Calculated properties

Calculations on orthorhombic LiCl·H2O (Cmcm) with DD-r²SCANH yield an excess of the least direct gap over the band gap by DD-r2SCANH of 0.02 eV. Calculations on rhombohedral ordered BSe0.2S0.8 (R-3m) with DD-r²SCANH with spin-orbit coupling yield an excess of the least direct gap over the band gap by DD-r2SCANH of 1.09 eV. With DD-r²SCANH with spin-orbit coupling, we obtain for monoclinic sodium bismuth oxide Na2BiO3 (C2) an excess of the least direct gap over the band gap by DD-r2SCANH of 0.27 eV. Calculations on monoclinic AlB3O6 (C2) with DD-r²SCANH yield an excess of the least direct gap over the band gap by DD-r2SCANH of 0.61 eV.